Calculated properties

We ran DD-PBE0 on HSE06 geometries on a Ge vacancy in tetragonal germania (charge -3, spin 1/2, about C1 symmetry, nucleus: Ge with 6 O at 1.76 to 1.98 Å, 4.33 Å from the atom with the most spin) and found that its CQ(⁷³Ge) is 24.3 MHz and its net spin within the atom's Voronoi cell is -0.001 electrons.